| compound | case | functional | remark | ¹⁷O C_Q [MHz] | electric field gradient asymmetry parameter |
|---|---|---|---|---|---|
| amorphous InGaZnO₄ | O atom (bonded to 3 In; 2.93 Å from the defect) at an O vacancy holding one H (charge -1; as H on metal; the missing O was bonded to 1 In, 1 Ga and 1 Zn; nearest metals Ga at 1.4 Å, In at 1.7 Å, Zn at 2.2 Å, Zn at 3.3 Å and In at 3.5 Å) | DFT (r2SCAN) | such values missed their lab check; a learned potential made the glass; metals trap two of the electrons, and in HSE06 such forms are almost never as stable as charge +1 | 6.58 | 0.54 |